Computed values

Calculations on Mo_Si in Si (q = -1, 1 unpaired spin) with hybrid DFT (HSE06) (remark: from a small supercell, whose images affect the defect strongly; the force constants are rough) yield a smallest eigenvalue of the on-site force-constant matrix of Mo of 14.6 eV/Å², an intermediate principal value of the onsite force-constant tensor Φ_ii of the molybdenum atom of 16.7 eV/Å² and an on-site IFC of Mo (stiffest axis) of 16.7 eV/Å².

Calculations on Mo_Al in AlSb (q = +1, spin state 2S = 2) with DFT (PBEsol) yield a smallest eigenvalue of the on-site force-constant matrix of Mo of 12.0 eV/Å², an intermediate principal value of the onsite force-constant tensor Φ_ii of the molybdenum atom of 12.3 eV/Å² and an on-site IFC of Mo (stiffest axis) of 12.4 eV/Å².